Task: estimate the r2SCAN meta-GGA result for LiSO3F (C2/m) (remark: doubtful: it includes the strain energy of another functional's geometry).
Answer: energy of formation -1.97 eV/atom

Task: estimate the DFT-LDA result for CsBiF₄ (P4/mmm).
Answer: energy of formation -2.87 eV/atom

Task: estimate the DFT-LDA result for MoIrZn (P4mm).
Answer: energy of formation -0.23 eV/atom

Task: estimate the r²SCAN+D3(BJ) result for V₂TiMoS₈ (Pmm2).
Answer: energy of formation -1.14 eV/atom

Q: What does HSE06 hybrid DFT give for Cs₃CuF₆ (P1̄)?
A: The energy of formation is -2.39 eV/atom.

Q: What does HSE06 hybrid DFT give for VHg2 (I4/mmm) (remark: doubtful: the cell isn't fully relaxed)?
A: The energy of formation is 0.02 eV/atom.

Q: What does vdW-DF3-opt2 give for Pb₂ZnSnTe₄ (P4mm)?
A: The energy of formation is -0.26 eV/atom.

Task: estimate the vdW-DF-cx result for Al₂At₃ (I4₁/amd) (remark: doubtful: it includes the strain energy of another functional's geometry).
Answer: energy of formation -0.03 eV/atom

Q: What does MS1 give for BaSrMg₂SeS₃ (Pmm2)?
A: The energy of formation is -1.85 eV/atom.

Task: estimate the MACE-MPA-0 (machine-learned potential) result for MoTaC₂ (P3m1).
Answer: energy of formation 0.03 eV/atom

Task: estimate the HSE06+D3(BJ) result for Ta2W2Se6TeS (Cm).
Answer: energy of formation -0.75 eV/atom

Q: What does r2SCAN meta-GGA give for SnPb₃S₃Se (Cm)?
A: The energy of formation is -0.61 eV/atom.

Q: What does RPA@r²SCAN give for AsSe₂S₃F (P1) (remark: doubtful: it includes the strain energy of another functional's geometry)?
A: The energy of formation is -0.39 eV/atom.

Task: estimate the r²SCAN+D3(BJ)-ATM result for Sr₆Al₄As₅P₃ (P1) (remark: doubtful: it includes the strain energy of another functional's geometry).
Answer: energy of formation -1.19 eV/atom

Task: estimate the PET-OMAD-S (machine-learned potential) result for Ta₃NbTi₂C₆ (P3m1).
Answer: energy of formation -0.80 eV/atom

Q: What does HSE06 hybrid DFT give for Cu₂MgSiSeTe₃ (Cm)?
A: The energy of formation is -0.47 eV/atom.